According to r²SCAN, orthorhombic Th2Al5Pt (Amm2, No. 38) (remark: doubtful: the cell and its end members may not have kept one structure) has a mixing energy relative to ThPt3 and ThAl3 in the P63/mmc structure of -88.88 meV per atom.